Simulation summary

Task: estimate the r²SCAN+SOC result for valence-band holes in MgGaAlS4 [I-4].
Answer: Seebeck coefficient at 300 K (doping 1e+18 per cm³) 794 μV/K, Seebeck coefficient at 300 K (doping 1e+19 per cm³) 596 μV/K, Seebeck coefficient at 300 K (doping 1e+20 per cm³) 398 μV/K and Seebeck coefficient at 300 K (doping 1e+21 per cm³) 203 μV/K

Task: estimate the r²SCAN+SOC result for n-type carriers in NaSr3Be3(BO3)3F4 [R3m].
Answer: Seebeck coefficient at 300 K (doping 1e+18 per cm³) -413 μV/K, Seebeck coefficient at 300 K (doping 1e+19 per cm³) -221 μV/K and Seebeck coefficient at 300 K (doping 1e+20 per cm³) -73 μV/K

Task: estimate the HSE06+SOC result for n-type carriers in SbAsS3 [Pnma].
Answer: Seebeck coefficient at 300 K (doping 1e+18 per cm³) -458 μV/K, Seebeck coefficient at 300 K (doping 1e+19 per cm³) -276 μV/K, Seebeck coefficient at 300 K (doping 1e+20 per cm³) -144 μV/K and Seebeck coefficient at 300 K (doping 1e+21 per cm³) -52 μV/K

Task: estimate the HSE06+SOC result for valence-band holes in KSb(PO4)2 [R-3].
Answer: Seebeck coefficient at 300 K (doping 1e+18 per cm³) 721 μV/K, Seebeck coefficient at 300 K (doping 1e+19 per cm³) 523 μV/K, Seebeck coefficient at 300 K (doping 1e+20 per cm³) 328 μV/K and Seebeck coefficient at 300 K (doping 1e+21 per cm³) 153 μV/K

Task: estimate the HSE06+SOC result for n-type carriers in CdIn4Sb4Se [R3m].
Answer: Seebeck coefficient at 300 K (doping 1e+18 per cm³) -88 μV/K and Seebeck coefficient at 300 K (doping 1e+19 per cm³) -39 μV/K

Q: What does r²SCAN+SOC give for holes in ZnTiTeO6 [P-31c] (remark: The holes are so heavy that they may hop rather than move in bands, which the calculation assumes)?
A: The Seebeck coefficient at 300 K (doping 1e+18 per cm³) is 822 μV/K, the Seebeck coefficient at 300 K (doping 1e+19 per cm³) is 623 μV/K, the Seebeck coefficient at 300 K (doping 1e+20 per cm³) is 425 μV/K and the Seebeck coefficient at 300 K (doping 1e+21 per cm³) is 224 μV/K.

Q: What does HSE06+SOC give for valence-band holes in Al2Te5 [I4/m]?
A: The Seebeck coefficient at 300 K (doping 1e+18 per cm³) is 635 μV/K, the Seebeck coefficient at 300 K (doping 1e+19 per cm³) is 437 μV/K, the Seebeck coefficient at 300 K (doping 1e+20 per cm³) is 243 μV/K and the Seebeck coefficient at 300 K (doping 1e+21 per cm³) is 72 μV/K.

Q: What does r²SCAN+SOC give for valence-band holes in SrSn4Te5 [Immm] (remark: The undoped crystal's own electrons and holes change the coefficient by 10 μV/K or more up to 10¹⁸ per cm³ at 600 K and up to 10¹⁹ at 900 K, and the second set's often at heavier doping and lower temperature too. Those values hang on the gap, and on giving electrons and holes the same relaxation time. r2SCAN usually makes a gap too narrow. HSE06 gives these bands a gap of 0.48 eV)?
A: The Seebeck coefficient at 300 K (doping 1e+18 per cm³) is 247 μV/K, the Seebeck coefficient at 300 K (doping 1e+19 per cm³) is 114 μV/K, the Seebeck coefficient at 300 K (doping 1e+20 per cm³) is 93 μV/K and the Seebeck coefficient at 300 K (doping 1e+21 per cm³) is 27 μV/K.

Q: What does HSE06+SOC give for valence-band holes in In2AlAs3 [I-4m2]?
A: The Seebeck coefficient at 300 K (doping 1e+18 per cm³) is 380 μV/K, the Seebeck coefficient at 300 K (doping 1e+19 per cm³) is 219 μV/K, the Seebeck coefficient at 300 K (doping 1e+20 per cm³) is 107 μV/K and the Seebeck coefficient at 300 K (doping 1e+21 per cm³) is 41 μV/K.

Task: estimate the HSE06+SOC result for electrons in Cd4Te2SeS [I-42m].
Answer: Seebeck coefficient at 300 K (doping 1e+18 per cm³) -224 μV/K, Seebeck coefficient at 300 K (doping 1e+19 per cm³) -78 μV/K and Seebeck coefficient at 300 K (doping 1e+20 per cm³) -22 μV/K

Task: estimate the r²SCAN+SOC result for n-type carriers in tetragonal KN3 [I4/mcm].
Answer: Seebeck coefficient at 300 K (doping 1e+18 per cm³) -526 μV/K, Seebeck coefficient at 300 K (doping 1e+19 per cm³) -330 μV/K, Seebeck coefficient at 300 K (doping 1e+20 per cm³) -152 μV/K and Seebeck coefficient at 300 K (doping 1e+21 per cm³) -65 μV/K

Q: What does HSE06+SOC give for n-type carriers in Hg3O2Cl2 [P2_1/c]?
A: The Seebeck coefficient at 300 K (doping 1e+18 per cm³) is -320 μV/K, the Seebeck coefficient at 300 K (doping 1e+19 per cm³) is -140 μV/K and the Seebeck coefficient at 300 K (doping 1e+20 per cm³) is -37 μV/K.

Q: What does r²SCAN+SOC give for valence-band holes in TlC6OF5 [P-1] (remark: The holes are so heavy that they may hop rather than move in bands, which the calculation assumes)?
A: The Seebeck coefficient at 300 K (doping 1e+18 per cm³) is 672 μV/K, the Seebeck coefficient at 300 K (doping 1e+19 per cm³) is 474 μV/K, the Seebeck coefficient at 300 K (doping 1e+20 per cm³) is 279 μV/K and the Seebeck coefficient at 300 K (doping 1e+21 per cm³) is 103 μV/K.

Task: estimate the r²SCAN+SOC result for electrons in BiTeI [P3m1] (remark: The undoped crystal's own electrons and holes change the coefficient by 10 μV/K or more up to 10¹⁸ per cm³ at 600 K and up to 10¹⁹ at 900 K, and the second set's often at heavier doping and lower temperature too. Those values hang on the gap, and on giving electrons and holes the same relaxation time. r2SCAN usually makes a gap too narrow. HSE06 gives these bands a gap of 0.44 eV).
Answer: Seebeck coefficient at 300 K (doping 1e+18 per cm³) -351 μV/K, Seebeck coefficient at 300 K (doping 1e+19 per cm³) -158 μV/K and Seebeck coefficient at 300 K (doping 1e+20 per cm³) -55 μV/K

Q: What does r²SCAN+SOC give for n-type carriers in In2GeTe4 [I-42m] (remark: The undoped crystal's own electrons and holes change the coefficient by 10 μV/K or more up to 10¹⁹ per cm³ at 300 K, up to 10²⁰ at 600 K and up to 10²⁰ at 900 K, and the second set's often at heavier doping and lower temperature too. Those values hang on the gap, and on giving electrons and holes the same relaxation time. r2SCAN usually makes a gap too narrow. HSE06 gives these bands a gap of 0.29 eV)?
A: The Seebeck coefficient at 300 K (doping 1e+18 per cm³) is -51 μV/K, the Seebeck coefficient at 300 K (doping 1e+19 per cm³) is -136 μV/K, the Seebeck coefficient at 300 K (doping 1e+20 per cm³) is -77 μV/K and the Seebeck coefficient at 300 K (doping 1e+21 per cm³) is -23 μV/K.

Q: What does HSE06+SOC give for valence-band holes in Mg2CdZn2S5 [I-4m2]?
A: The Seebeck coefficient at 300 K (doping 1e+18 per cm³) is 632 μV/K, the Seebeck coefficient at 300 K (doping 1e+19 per cm³) is 434 μV/K, the Seebeck coefficient at 300 K (doping 1e+20 per cm³) is 240 μV/K and the Seebeck coefficient at 300 K (doping 1e+21 per cm³) is 79 μV/K.